Computed values

- cubic CrInF4 [P-43m, cubic], same cell size and shape as InTiF4: GGA-PBEsol (remark: doubtful) highest spin moment of any atom 2.271 Bohr magnetons
- FeGaO2I2, sheet: rSCAN highest spin moment of any atom 3.837 Bohr magnetons
- tetragonal Mn2Na3CsF12 [P-4m2, tetragonal]: r²SCAN highest spin moment of any atom 2.820 Bohr magnetons
- orthorhombic lanthanum chromite, magnetic moments reversed on every other (110) plane: GGA-PBE highest spin moment of any atom 2.230 Bohr magnetons, ΔE vs. ferromagnetic start -96.74 meV per Cr atom; vs lab value: LaCrO3 (Pnma): ordered moment = 2.45 μB (for Cr, 4.2 K)
- K5TlV2O7 [Pc]: PBE+U highest spin moment of any atom 0.990 Bohr magnetons
- rhombohedral CoFe3Li4O8 [R-3m, rhombohedral], +1% uniaxial deformation along [0001]: r²SCAN highest spin moment of any atom 4.086 Bohr magnetons
- tetragonal RuCaO2S [P4/mmm, tetragonal]: r²SCAN (remark: doubtful) highest spin moment of any atom 0.611 Bohr magnetons
- rutile nickel fluoride, (001) biaxial strain, ε = -1.6%: r²SCAN highest spin moment of any atom 1.738 Bohr magnetons, strain energy 3.898 meV atom⁻¹, average in-plane normal stress (+ tensile, − compressive) -3.137 GPa; vs lab value: unstrained NiF2 (rutile, P42/mnm): ordered moment = 2 μB (for Ni)